First-principles data

InIr<sub>4</sub>Se<sub>8</sub> (F-43m)
functional: r2SCAN
iridium electric field gradient (V<sub>zz</sub>): -9.27 ×10²¹ V/m²
iridium electric field gradient (EFG) asymmetry parameter: 0.00
Ir quadrupolar coupling constant C<sub>Q</sub> (absolute value): 183 MHz
highest-frequency Ir NQR line: 91.4 MHz

Ba<sub>6</sub>IrAg<sub>3</sub> (P2<sub>1</sub>/c)
functional: r2SCAN
iridium electric field gradient (V<sub>zz</sub>): -2.17 ×10²¹ V/m²
iridium electric field gradient (EFG) asymmetry parameter: 0.64
Ir quadrupolar coupling constant C<sub>Q</sub> (absolute value): 42.9 MHz
highest-frequency Ir NQR line: 22.8 MHz

TaAuAl (P4/nmm)
functional: r2SCAN
gold electric field gradient (V<sub>zz</sub>): -20.7 ×10²¹ V/m²
gold electric field gradient (EFG) asymmetry parameter: 0.00

W<sub>2</sub>NiIr (Pmm2)
functional: r2SCAN
iridium electric field gradient (V<sub>zz</sub>): -6.09 ×10²¹ V/m²
iridium electric field gradient (EFG) asymmetry parameter: 0.15
Ir quadrupolar coupling constant C<sub>Q</sub> (absolute value): 120 MHz
highest-frequency Ir NQR line: 60.3 MHz

IrVI<sub>6</sub> (P-31m)
functional: r2SCAN+U+rVV10
iridium electric field gradient (V<sub>zz</sub>): 5.28 ×10²¹ V/m²
iridium electric field gradient (EFG) asymmetry parameter: 0.01
Ir quadrupolar coupling constant C<sub>Q</sub> (absolute value): 104 MHz
highest-frequency Ir NQR line: 52.1 MHz

PbCuOsO<sub>5</sub> (C2/c)
functional: r2SCAN+U
osmium electric field gradient (V<sub>zz</sub>): 18.3 ×10²¹ V/m²
osmium electric field gradient (EFG) asymmetry parameter: 0.62
Os quadrupolar coupling constant C<sub>Q</sub> (absolute value): 381 MHz
highest-frequency Os NQR line: 203 MHz

GdOs2CP (Cmcm)
functional: r2SCAN
osmium electric field gradient (V<sub>zz</sub>): -7.93 ×10²¹ V/m²
osmium electric field gradient (EFG) asymmetry parameter: 0.38

CoPt<sub>2</sub> (I4/mmm)
functional: r2SCAN
platinum electric field gradient (V<sub>zz</sub>): 7.23 ×10²¹ V/m²
platinum electric field gradient (EFG) asymmetry parameter: 0.00

Sc<sub>2</sub>CuAuC (P4/mmm)
functional: r2SCAN
gold electric field gradient (V<sub>zz</sub>): -8.09 ×10²¹ V/m²
gold electric field gradient (EFG) asymmetry parameter: 0.00
Au quadrupolar coupling constant C<sub>Q</sub> (absolute value): 107 MHz
highest-frequency Au NQR line: 53.5 MHz

WRh<sub>2</sub>Ir (Ama2)
functional: r2SCAN
iridium electric field gradient (V<sub>zz</sub>): -7.09 ×10²¹ V/m²
iridium electric field gradient (EFG) asymmetry parameter: 0.26
Ir quadrupolar coupling constant C<sub>Q</sub> (absolute value): 140 MHz
highest-frequency Ir NQR line: 70.8 MHz

LaAuIn<sub>3</sub> (I4mm)
functional: r2SCAN
gold electric field gradient (V<sub>zz</sub>): -4.71 ×10²¹ V/m²
gold electric field gradient (EFG) asymmetry parameter: 0.00

AuGe2Te2 (C2/c)
functional: r2SCAN+rVV10
gold electric field gradient (V<sub>zz</sub>): -8.47 ×10²¹ V/m²
gold electric field gradient (EFG) asymmetry parameter: 0.79
Au quadrupolar coupling constant C<sub>Q</sub> (absolute value): 112 MHz
highest-frequency Au NQR line: 61.5 MHz

Na<sub>3</sub>AuGe<sub>4</sub> (Pmmn)
functional: r2SCAN
gold electric field gradient (V<sub>zz</sub>): -35.4 ×10²¹ V/m²
gold electric field gradient (EFG) asymmetry parameter: 0.64
Au quadrupolar coupling constant C<sub>Q</sub> (absolute value): 468 MHz
highest-frequency Au NQR line: 249 MHz

PdPtSn (P63/mmc)
functional: r2SCAN
platinum electric field gradient (V<sub>zz</sub>): 8.06 ×10²¹ V/m²
platinum electric field gradient (EFG) asymmetry parameter: 0.00

TbAuSn (P63mc)
functional: r2SCAN
gold electric field gradient (V<sub>zz</sub>): 3.77 ×10²¹ V/m²
gold electric field gradient (EFG) asymmetry parameter: 0.00
Au quadrupolar coupling constant C<sub>Q</sub> (absolute value): 49.9 MHz
highest-frequency Au NQR line: 24.9 MHz

IrCu<sub>3</sub>Zn<sub>4</sub> (Pmma)
functional: r2SCAN
iridium electric field gradient (V<sub>zz</sub>): 10.8 ×10²¹ V/m²
iridium electric field gradient (EFG) asymmetry parameter: 0.42
Ir quadrupolar coupling constant C<sub>Q</sub> (absolute value): 214 MHz
highest-frequency Ir NQR line: 110 MHz

Ca<sub>3</sub>Ir<sub>2</sub>Ge<sub>2</sub> (Pbcm)
functional: r2SCAN
iridium electric field gradient (V<sub>zz</sub>): 32.7 ×10²¹ V/m²
iridium electric field gradient (EFG) asymmetry parameter: 0.92
Ir quadrupolar coupling constant C<sub>Q</sub> (absolute value): 644 MHz
highest-frequency Ir NQR line: 365 MHz

Ba3Sr3AuIn2 (P-62m)
functional: r2SCAN
strontium electric field gradient (V<sub>zz</sub>): -1.79 ×10²¹ V/m²
strontium electric field gradient (EFG) asymmetry parameter: 0.35

Ca<sub>2</sub>Pt<sub>2</sub>Zn (C2/c)
functional: r2SCAN
platinum electric field gradient (V<sub>zz</sub>): -37.3 ×10²¹ V/m²
platinum electric field gradient (EFG) asymmetry parameter: 0.65

Sc<sub>8</sub>PtAu<sub>2</sub> (C2/m)
functional: r2SCAN
platinum electric field gradient (V<sub>zz</sub>): -8.26 ×10²¹ V/m²
platinum electric field gradient (EFG) asymmetry parameter: 0.97
gold electric field gradient (V<sub>zz</sub>): -18.7 ×10²¹ V/m²
gold electric field gradient (EFG) asymmetry parameter: 0.36
Au quadrupolar coupling constant C<sub>Q</sub> (absolute value): 247 MHz
highest-frequency Au NQR line: 126 MHz

Pt3AuSn6 (R-3m)
functional: r2SCAN
gold electric field gradient (V<sub>zz</sub>): -25.4 ×10²¹ V/m²
gold electric field gradient (EFG) asymmetry parameter: 0.00
Au quadrupolar coupling constant C<sub>Q</sub> (absolute value): 336 MHz
highest-frequency Au NQR line: 168 MHz

YPtIn<sub>4</sub> (Cmcm)
functional: r2SCAN
platinum electric field gradient (V<sub>zz</sub>): 7.89 ×10²¹ V/m²
platinum electric field gradient (EFG) asymmetry parameter: 0.10

ScCoPt<sub>2</sub> (P4/mmm)
functional: r2SCAN
platinum electric field gradient (V<sub>zz</sub>): 23.5 ×10²¹ V/m²
platinum electric field gradient (EFG) asymmetry parameter: 0.65

La<sub>2</sub>Ir<sub>3</sub>PtAl<sub>4</sub> (P-4m2)
functional: r2SCAN
platinum electric field gradient (V<sub>zz</sub>): 19.8 ×10²¹ V/m²
platinum electric field gradient (EFG) asymmetry parameter: 0.00